Task: estimate the DFT-r2SCAN result for AgRu2Hf3 (P4/mmm, No. 123).
Answer: mean Bader basin volume V_Bader of Hf 13.8 Å3, mean Bader basin volume V_Bader of Ru 21.5 Å3 and mean Bader basin volume V_Bader of Ag 22.3 Å3

Q: What does r2SCAN+rVV10 shifted to the HSE06 gap give for Na2LiSbCl6 (R3)?
A: The ordinary refractive index at 589 nm is 1.97 and the n (E ∥ c, λ = 589 nm) is 1.98.

Q: What does DFT-r2SCAN give for SnPdSrSi2 (I4mm, No. 107)?
A: The volume-specific absorption cross-section σ_abs/V of a small sphere in H₂O (400–700 nm) is 14 μm²/μm³ and the volume-specific absorption cross-section σ_abs/V of a small sphere in H₂O (700–1350 nm) is 6.2 μm²/μm³.

Q: What does DFT-r2SCAN give for Al8Zn2Cu3 (Cmmm, No. 65)?
A: The average net Bader charge per Cu atom is -2.00 e, the average net Bader charge per Zn atom is -2.32 e and the average net Bader charge per Al atom is 1.33 e.

Task: estimate the DFT-r2SCAN result for TiZr4Sc3 (Pmm2, No. 25).
Answer: C11 142 GPa, C12 45.2 GPa, C13 50.3 GPa, C22 125 GPa, C23 56.7 GPa and C33 133 GPa

Task: estimate the r2SCAN+U result for W4AmKO12 (P4/mmm, No. 123).
Answer: mean Bader basin volume V_Bader of K 14.9 Å3, mean Bader basin volume V_Bader of Am 17.8 Å3, mean Bader basin volume V_Bader of W 9.3 Å3 and mean Bader basin volume V_Bader of O 13.3 Å3

Q: What does DFT-r2SCAN give for Sc3ZnN2 (P63/mmc, No. 194)?
A: The volume-specific absorption cross-section σ_abs/V of a small sphere in H₂O (400–700 nm) is 26 μm²/μm³ and the volume-specific absorption cross-section σ_abs/V of a small sphere in H₂O (700–1350 nm) is 8.7 μm²/μm³.

Task: estimate the r2SCAN+rVV10 result for CrCsP2Se7 (C2, No. 5).
Answer: average electron effective mass 1.10 m_e

Q: What does DFT-r2SCAN give for LaPt2ZnGa2 (P-3m1)?
A: The DOS at the Fermi level (SOC included) is 0.50 per eV per atom.

Q: What does r2SCAN+U give for Mn8O13F3 (Pm, No. 6)?
A: The energy above the ground-state hull is 32 meV atom⁻¹ and the mass per unit volume is 4.86 g/cm³.

Task: estimate the r2SCAN+rVV10 result for Ca8As5Cl (I-4, No. 82).
Answer: nearest-neighbour Ca–As distance 2.88 Å and nearest-neighbour Ca–Cl distance 3.00 Å

Q: What does DFT-r2SCAN give for Gd2H4Te (R-3m, No. 166)?
A: The m_h* (ab plane) is 0.45 m_e and the c-axis hole mass m_h,c is 0.94 m_e.

Task: estimate the r2SCAN+rVV10 result for NaB6C6N12H30I (R-3).
Answer: number of electrons in occupied 2p states per B atom 2.3, DOS-weighted average of E − E_VBM over occupied B 2p states -3.28 eV, number of electrons in occupied 2p states per C atom 2.5, DOS-weighted average of E − E_VBM over occupied C 2p states -4.13 eV, number of electrons in occupied 2p states per N atom 3.9 and DOS-weighted average of E − E_VBM over occupied N 2p states -5.15 eV

Task: estimate the DFT-r2SCAN result for RuPuSi (Pnma, No. 62).
Answer: plasma frequency 1.10 eV, RMS Fermi velocity 1.21 ×10⁵ m/s, ρλ 53.2 ×10⁻¹⁶ Ω m², minimum plasma frequency 0.82 eV, maximum plasma frequency 1.42 eV and resistivity scaling figure of merit ρλ for the best axis 33.5 ×10⁻¹⁶ Ω m²

Task: estimate the DFT-r2SCAN result for BaMg3Au (Pm-3m).
Answer: average net Bader charge per Ba atom 0.93 e, average net Bader charge per Mg atom 1.16 e and average net Bader charge per Au atom -4.42 e

Q: What does r2SCAN+rVV10 give for Ba7SbS5 (Cmcm, No. 63)?
A: The mean Bader basin volume V_Bader of Ba is 30.2 Å3, the mean Bader basin volume V_Bader of Sb is 59.3 Å3 and the mean Bader basin volume V_Bader of S is 37.6 Å3.